First-principles data

| Formula | Symmetry | measured | Method | Remark | Formation energy per atom [eV/atom] |
|---|---|---|---|---|---|
| hexagonal TaN (tantalum nitride) | P6<sub>3</sub>mc | TaN (phase not stated): formation enthalpy = -243.3 kJ/mol (298 K) | PET-MAD-S 1.6 (machine-learned potential) | - | -0.9 |
| 14H-SiC | P3m1 | SiC (cubic, F-43m): formation enthalpy = -66.9 kJ/mol (298 K) | WC | - | -0.3 |
| orthorhombic Nb1 O4 W1 | Pmn2<sub>1</sub> | - | PBE | doubtful: it includes the strain energy of another functional's geometry | -2.2 |
| orthorhombic Cr1 Fe2 O10 Sr5 | Fmm2 | - | PBE+U | - | -2.6 |
| SnPbSi14 | P-42m | - | PET-OMat-S (machine-learned potential) | - | 0.1 |
| tetragonal P3 Sc2 Y1 | P4/mmm | - | r²SCAN | doubtful | -1.7 |
| monoclinic ordered CoNiSi<sub>0.5</sub>Ge<sub>0.5</sub> | Pm | - | PBE | - | -0.3 |
| SrCaTi2O6 | Fm-3m | - | SCAN | - | -3.5 |
| trigonal ordered CuIn<sub>0.25</sub>Ga<sub>0.75</sub>O<sub>2</sub> | P-3m1 | - | PBE | - | -1.2 |
| tetragonal BiScO<sub>3</sub> (bismuth scandate) | P4mm | - | MACE-MPA-0 (machine-learned potential) | - | -2.4 |
| monoclinic As1 O1 Ta1 | C2/m | - | PBE | doubtful: it includes the strain energy of another functional's geometry | -1.2 |
| 1T-niobium ditelluride | P-3m1 | - | PBE+D3(BJ) | - | -0.4 |
| rhombohedral B2 N1 P1 | R3m | - | PBEsol | - | -0.4 |
| monoclinic As3 N1 S12 Zr2 | Pm | - | PBE | - | -0.3 |
| tetragonal La1 Ni2 Si1 Zn1 | I4mm | - | PBE | - | -0.5 |
| trigonal Ni1 Pd5 Te6 | P-3m1 | - | r²SCAN | doubtful: it includes the strain energy of another functional's geometry | -0.3 |
| hexagonal Ag3 Br1 Cl2 | P-6m2 | - | revPBE+D3(BJ) | - | -0.4 |
| rhombohedral ordered Ga<sub>0.5</sub>Al<sub>0.5</sub>Sb | R3m | - | PBEsol | - | -0.1 |
| orthorhombic ordered Ta<sub>0.5</sub>Nb<sub>0.5</sub>Sb | Imm2 | - | r²SCAN | doubtful: it includes the strain energy of another functional's geometry | -0.1 |
| Pb2CGe | P-4m2 | - | SevenNet-l3i5 (machine-learned potential) | - | 1.0 |
| orthorhombic ordered GaP<sub>0.5</sub>As<sub>0.5</sub> | Pmn2<sub>1</sub> | - | PET-OMat-S (machine-learned potential) | - | -0.4 |
| trigonal ordered Zn<sub>0.5</sub>Hg<sub>0.5</sub>Se<sub>0.5</sub>Te<sub>0.5</sub> | P3m1 | - | MACE-MPA-0 (machine-learned potential) | - | -0.3 |
| orthorhombic Ba2 O6 Pb1 Ti1 | Amm2 | - | PBE | - | -2.4 |
| HfSiN2O | Cm | - | LDA | doubtful: it includes the strain energy of another functional's geometry | -2.1 |